Computed values

Crystal; System; Theory; Remark; Result
polar orthorhombic (Pca21) ZrO2 with Ga on 3.12% of the cation sites and Nb on 3.12% of the cation sites; stress-free, one quasi-random Zr30GaNbO64 cell, uniform polarization reversal with oxygen crossing the cation planes, through Pbcm; r2SCAN+rVV10; -; "transition-state cell volume normalised by the number of cation sites 32.83 Å³; calculated band gap E_g (at the transition state) 3.74 eV"
HfO2, o-phase, Pbca, antipolar; epitaxial constraint: polar phase (011), biaxial strain 0%, orientation chosen by lowest energy for this phase; r2SCAN+rVV10; -; "cell volume divided by the number of cation sites 32.96 Å³; mean of the two in-plane normal stresses (positive in tension) 1.0 GPa"
layered hexagonal AlN (layers constrained to be planar) co-doped with 8.33% Mg on the cation sublattice and 8.33% O on the anion sublattice; σ = 0, single SQS configuration, Al44Mg4N44O4; r2SCAN+rVV10; -; "cell volume divided by the number of cation sites 19.61 Å³; lattice parameter ratio c/a 1.257"
wurtzite Al0.75Sc0.25N alloyed with La at 8.33% of the cation sites; (0001) film with ε_xx = ε_yy = -1% in the film plane, one Al32Sc12La4N48 SQS supercell, all dipoles reversed together via the layered hexagonal structure; r2SCAN+rVV10; -; "transition-state cell volume normalised by the number of cation sites 22.04 Å³; c/a ratio in the transition-state geometry 1.471; calculated band gap E_g (at the transition state) 1.84 eV"
tetragonal HfO2 in P42/nmc with Gd at 12.5% and Ge at 6.25% of the cation sites and O vacancies at 3.12% of the O sites for charge neutrality; σ = 0, single SQS configuration, Hf26Gd4Ge2O62; r2SCAN+rVV10; the tetragonal cell is distorted, and is tetragonal only on average; cell volume divided by the number of cation sites 33.44 Å³
wurtzite Al0.67Sc0.33N alloyed with La at 8.33% of the cation sites; (0001) film, biaxial strain ε = -2%, one Al28Sc16La4N48 quasirandom cell, lowest-lying unconstrained +P to −P path found, 48 f.u.; r2SCAN+rVV10; -; "transition-state cell volume normalised by the number of cation sites 24.44 Å³; c/a ratio in the transition-state geometry 1.625; calculated band gap E_g (at the transition state) 2.80 eV"
wurtzite GaN alloyed with Lu at 4.17% of the cation sites; σ = 0, single SQS configuration, Ga46Lu2N48; r2SCAN+rVV10; -; "cell volume divided by the number of cation sites 23.00 Å³; lattice parameter ratio c/a 1.624; internal parameter u averaged over the cell 0.3774"
wurtzite GaN alloyed with Y at 33.3% of the cation sites; (0001) film with ε_xx = ε_yy = +3% in the film plane, one Ga32Y16N48 SQS supercell, all dipoles reversed together via the layered hexagonal structure; r2SCAN+rVV10; -; "transition-state cell volume normalised by the number of cation sites 25.88 Å³; c/a ratio in the transition-state geometry 1.395; calculated band gap E_g (at the transition state) 1.60 eV"
tetragonal (P42/nmc) ZrO2 with Sr on 3.12% of the cation sites and compensating vacancies on 1.56% of the O sites; stress-free, one quasi-random Zr31SrO63 cell; r2SCAN+rVV10; -; cell volume divided by the number of cation sites 33.82 Å³
wz-AlN:Ca,Ta with 4.17% Ca and 2.08% Ta as percentages of all cation sites; fully relaxed, one Al45Ca2TaN48 SQS, lowest unconstrained polarization switching pathway found for 48 f.u.; r2SCAN+rVV10; -; "transition-state cell volume normalised by the number of cation sites 21.86 Å³; c/a ratio in the transition-state geometry 1.623; calculated band gap E_g (at the transition state) 3.19 eV"
wurtzite-type GaN doped with magnesium on 4.17% of the cation sites and oxygen on 4.17% of the anion sites; σ = 0, single SQS configuration, Ga46Mg2N46O2; r2SCAN+rVV10; -; "cell volume divided by the number of cation sites 22.71 Å³; lattice parameter ratio c/a 1.626; internal parameter u averaged over the cell 0.3774"
cubic zinc-blende AlN with 8.33% of the cations substituted by Zn and 4.17% by V; σ = 0, single SQS configuration, Al42Zn4V2N48; r2SCAN+rVV10; -; cell volume divided by the number of cation sites 21.13 Å³
wurtzite AlN doped with 16.7% Sc on the cation sites, with the dopants aligned in continuous columns along the c axis; homogeneous ferroelectric switching via the layered hexagonal (h-BN-like) state, Al40Sc8N48 supercell, zero external stress; r2SCAN+rVV10; -; "transition-state cell volume normalised by the number of cation sites 20.71 Å³; c/a ratio in the transition-state geometry 1.286; calculated band gap E_g (at the transition state) 2.21 eV"
HfO2 + 6.25 at.% La + 6.25 at.% Nb (cation basis), orthorhombic Pbca, antipolar; σ = 0, single SQS configuration, Hf28La2Nb2O64; r2SCAN+rVV10; -; cell volume divided by the number of cation sites 33.50 Å³
wurtzite Al0.75Sc0.25N alloyed with Ga at 50% of the cation sites; σ = 0, single SQS configuration, Ga24Sc12Al12N48; r2SCAN+rVV10; -; "cell volume divided by the number of cation sites 23.48 Å³; lattice parameter ratio c/a 1.582; internal parameter u averaged over the cell 0.3850"
polar Pca2₁ phase of ZrO2 with 6.25 cat.% Al and compensating vacancies on 1.56% of O sites; (001) film, 0% biaxial strain, Zr30Al2O63 SQS cell, homogeneous polarization switching with polar and spacer layers interchanged; r2SCAN+rVV10; -; "transition-state cell volume normalised by the number of cation sites 33.65 Å³; calculated band gap E_g (at the transition state) 4.00 eV"
wurtzite ZnO alloyed with Cd at 50% of the cation sites; zero stress, single Zn24Cd24O48 SQS, homogeneous polarization switching via the nonpolar h-BN-like phase; r2SCAN+rVV10; -; "transition-state cell volume normalised by the number of cation sites 26.31 Å³; c/a ratio in the transition-state geometry 1.293; calculated band gap E_g (at the transition state) 0.61 eV"
monoclinic (P21/c) HfO2 with Al on 12.5% of the cation sites and compensating vacancies on 3.12% of the O sites; clamped to the polar phase's (001) plane at 0% biaxial strain, in its own lowest orientation, one quasi-random Hf28Al4O62 cell; r2SCAN+rVV10; -; "cell volume divided by the number of cation sites 33.33 Å³; mean of the two in-plane normal stresses (positive in tension) 2.3 GPa"
orthorhombic Pca2_1 ZrO2:Ca (3.12% of cation sites) with compensating vacancies on 1.56% and additional uncompensated vacancies on 3.12% of the O sites; σ = 0, single SQS configuration, Zr31CaO61; r2SCAN+rVV10; -; "cell volume divided by the number of cation sites 33.95 Å³; mean anion polar displacement (fluorite reference) 0.277 Å"
polar Pca2₁ phase of HfO2 with 3.12 cat.% Ba and compensating vacancies on 1.56% of O sites; -1% biaxially strained (111) film, disorder represented by a single Hf31BaO63 SQS, concerted polarization flip along the tetragonal pathway; r2SCAN+rVV10; -; "transition-state cell volume normalised by the number of cation sites 33.46 Å³; calculated band gap E_g (at the transition state) 4.31 eV"
layered hexagonal Al0.75Sc0.25N alloyed with B (8.33% of the cation sublattice), flat layers imposed; ε_xx = ε_yy = 0% referred to the wurtzite phase's (0001) plane, one SQS realization, Al32Sc12B4N48; r2SCAN+rVV10; -; "cell volume divided by the number of cation sites 20.28 Å³; lattice parameter ratio c/a 1.421; mean of the two in-plane normal stresses (positive in tension) -14.8 GPa"
polar orthorhombic (Pca21) ZrO2 with Ca on 3.12% of the cation sites and compensating vacancies on 1.56% of the O sites; (001) film at 0% biaxial strain, one quasi-random Zr31CaO63 cell; r2SCAN+rVV10; -; "cell volume divided by the number of cation sites 34.07 Å³; mean anion polar displacement (fluorite reference) 0.275 Å; mean of the two in-plane normal stresses (positive in tension) 0.0 GPa"
monoclinic P21/c ZrO2 with 3.12% cation-site Ba doping and 1.56% of O sites vacant for charge compensation; epitaxially strained to the (111) plane of the polar phase at +3% biaxial strain, in its own lowest-energy orientation, single Zr31BaO63 SQS; r2SCAN+rVV10; -; "cell volume divided by the number of cation sites 34.70 Å³; mean of the two in-plane normal stresses (positive in tension) 0.8 GPa"
polar orthorhombic (Pca21) ZrO2 with Gd on 12.5% of the cation sites and Ta on 12.5% of the cation sites; stress-free, one quasi-random Zr24Gd4Ta4O64 cell, uniform polarization reversal through the tetragonal structure; r2SCAN+rVV10; 4f levels left out; "transition-state cell volume normalised by the number of cation sites 34.59 Å³; calculated band gap E_g (at the transition state) 4.23 eV"
polar orthorhombic (Pca21) Hf0.5Zr0.5O2 with Ti on 18.8% of the cation sites; stress-free, one quasi-random Hf13Zr13Ti6O64 cell, uniform polarization reversal with the polar and spacer layers swapping roles; r2SCAN+rVV10; -; "transition-state cell volume normalised by the number of cation sites 34.59 Å³; calculated band gap E_g (at the transition state) 3.61 eV"
polar Pca2₁ phase of Hf0.5Zr0.5O2 with 6.25 cat.% La and compensating vacancies on 1.56% of O sites; epitaxially strained to the (111) plane of the polar phase at +2% biaxial strain, in its own lowest-energy orientation, single Hf15Zr15La2O63 SQS; r2SCAN+rVV10; -; "cell volume divided by the number of cation sites 34.92 Å³; mean of the two in-plane normal stresses (positive in tension) 6.1 GPa"
layered hexagonal Al0.75Sc0.25N alloyed with Y (16.7% of the cation sublattice), flat layers imposed; σ = 0, single SQS configuration, Al28Sc12Y8N48; r2SCAN+rVV10; -; "cell volume divided by the number of cation sites 23.67 Å³; lattice parameter ratio c/a 1.265"
polar orthorhombic (Pca21) Hf0.5Zr0.5O2 with Ti on 6.25% of the cation sites; (111) film at -1% biaxial strain, one quasi-random Hf15Zr15Ti2O64 cell, uniform polarization reversal with the polar and spacer layers swapping roles; r2SCAN+rVV10; another path to the same state is lower; "transition-state cell volume normalised by the number of cation sites 34.24 Å³; calculated band gap E_g (at the transition state) 3.81 eV"
wurtzite GaN alloyed with Yb at 25% of the cation sites; zero stress, single Ga36Yb12N48 SQS, homogeneous polarization switching via the nonpolar h-BN-like phase; r2SCAN+rVV10; 4f levels left out; "transition-state cell volume normalised by the number of cation sites 24.40 Å³; c/a ratio in the transition-state geometry 1.358; calculated band gap E_g (at the transition state) 1.54 eV"
O-deficient antipolar orthorhombic (Pbca) Hf0.75Zr0.25O2 with 3.12% of the O sites vacant, uncompensated; σ = 0, single SQS configuration, Hf24Zr8O62; r2SCAN+rVV10; -; cell volume divided by the number of cation sites 32.94 Å³
polar Pca2₁ phase of ZrO2 with 6.25 cat.% Gd and compensating vacancies on 1.56% of O sites; (001) film, -1% biaxial strain, Zr30Gd2O63 SQS cell, homogeneous polarization switching with polar and spacer layers interchanged; r2SCAN+rVV10; 4f levels left out; "transition-state cell volume normalised by the number of cation sites 33.89 Å³; calculated band gap E_g (at the transition state) 4.31 eV"
ZrO2 + 6.25 at.% Y + 6.25 at.% Nb (cation basis), orthorhombic Pbca, antipolar; epitaxially strained to the (001) plane of the polar phase at -2% biaxial strain, in its own lowest-energy orientation, single Zr28Y2Nb2O64 SQS; r2SCAN+rVV10; -; "cell volume divided by the number of cation sites 33.82 Å³; mean of the two in-plane normal stresses (positive in tension) 0.5 GPa"